Simulation summary

Calculations on the gas-phase oxidative addition WCp2 + SiH2Cl2 → W(SiH2Cl)Cp2Cl with ωB97M-V//ωB97X-D3(BJ) yield a tunneling factor κ from the Eckart model at 100 °C for the triplet pathway's highest transition state of 1, a tunneling factor κ from the Eckart model at 200 °C for the triplet pathway's highest transition state of 1, a tunneling factor κ from the Eckart model at 300 °C for the triplet pathway's highest transition state of 1 and a tunneling factor κ from the Eckart model at 400 °C for the triplet pathway's highest transition state of 1.
Calculations on the protolysis reaction MoF5(g) + (CH3)3CNH2(g) → Mo((CH3)3CNH)F4(g) + HF(g) with ωB97M-V//ωB97X-D3(BJ) yield an Eckart tunneling correction factor for the highest transition state at 100 °C of 1, an Eckart tunneling correction factor for the highest transition state at 200 °C of 1, an Eckart tunneling correction factor for the highest transition state at 300 °C of 1 and an Eckart tunneling correction factor for the highest transition state at 400 °C of 1.
With ωB97M-V//ωB97X-D3(BJ), we obtain for the gas-phase conversion of Al(CH3)(OH)2 to Al(OH)3 via protonolysis by H2O with release of CH4 an Eckart tunneling correction factor for the highest transition state at 100 °C of 1.2, an Eckart tunneling correction factor for the highest transition state at 200 °C of 1.1, an Eckart tunneling correction factor for the highest transition state at 300 °C of 1.1 and an Eckart tunneling correction factor for the highest transition state at 400 °C of 1.
With ωB97M-V//ωB97X-D3(BJ), we obtain for the gas-phase protolysis WO(OH)F3 + H2O → WO(OH)2F2 + HF an Eckart tunneling correction factor for the highest transition state at 100 °C of 1, an Eckart tunneling correction factor for the highest transition state at 200 °C of 1, an Eckart tunneling correction factor for the highest transition state at 300 °C of 1 and an Eckart tunneling correction factor for the highest transition state at 400 °C of 1.
Calculations on the gas-phase protolysis Si(NH2)3(OCH3) + NH3 → Si(NH2)4 + CH3OH with ωB97M-V//ωB97X-D3(BJ) yield an Eckart tunneling correction factor for the highest transition state at 100 °C of 1.9, an Eckart tunneling correction factor for the highest transition state at 200 °C of 1.5, an Eckart tunneling correction factor for the highest transition state at 300 °C of 1.3 and an Eckart tunneling correction factor for the highest transition state at 400 °C of 1.2.
Calculations on the protolysis reaction AlH(CH3)2(g) + CH3CH(CH3)OH(g) → Al(CH3CH(CH3)O)(CH3)2(g) + H2(g) with ωB97M-V//ωB97X-D3(BJ) yield an Eckart tunneling correction factor for the highest transition state at 100 °C of 1, an Eckart tunneling correction factor for the highest transition state at 200 °C of 1, an Eckart tunneling correction factor for the highest transition state at 300 °C of 1 and an Eckart tunneling correction factor for the highest transition state at 400 °C of 1.
With ωB97M-V//ωB97X-D3(BJ), we obtain for PtH(CH3)(cod)(g) + BH3(g) → PtH2(cod)(g) + BH2CH3(g) (cod: 1,5-cyclooctadiene) an Eckart tunneling correction factor for the highest transition state at 100 °C of 1, an Eckart tunneling correction factor for the highest transition state at 200 °C of 1, an Eckart tunneling correction factor for the highest transition state at 300 °C of 1 and an Eckart tunneling correction factor for the highest transition state at 400 °C of 1.
With ωB97M-V//ωB97X-D3(BJ), we obtain for the exchange reaction Co(CH2CHCH2)(CO)3(g) + SiH(CH3)3(g) → CoH(CO)3(g) + Si(CH2CHCH2)(CH3)3(g) an Eckart tunneling correction factor for the highest transition state at 100 °C of 1, an Eckart tunneling correction factor for the highest transition state at 200 °C of 1, an Eckart tunneling correction factor for the highest transition state at 300 °C of 1 and an Eckart tunneling correction factor for the highest transition state at 400 °C of 1.